SrGa2As2 (space group R-3m); r²SCAN; calculated density: 5.12 g/cm³; ΔE vs. competing phases: 11 meV atom⁻¹; energy of cohesion: 3.42 eV atom⁻¹; total DOS at the Fermi energy: 0.00 per eV per atom [experimental value: SrGa2As2 (monoclinic, P2/m): density 5.175 g/cm³ (200 K, X-ray density)]
LaBiO2Te (space group I4mm); r2SCAN+rVV10; calculated density: 8.03 g/cm³; ΔE vs. competing phases: 33 meV atom⁻¹; energy of cohesion: 5.16 eV atom⁻¹
CaCd2P2 (space group P-3m1); r²SCAN; calculated density: 4.84 g/cm³; ΔE vs. competing phases: -102 meV atom⁻¹; energy of cohesion: 2.92 eV atom⁻¹ [experimental value: density 4.87 g/cm³ (CaAl2Si2 type, X-ray density, X-ray diffraction)]
lanthanum dititanate (space group P21); r²SCAN; calculated density: 5.76 g/cm³; ΔE vs. competing phases: -27 meV atom⁻¹; energy of cohesion: 7.01 eV atom⁻¹ [experimental value: density 5.78 g/cm³ (monoclinic layered perovskite, theoretical density from unit cell)]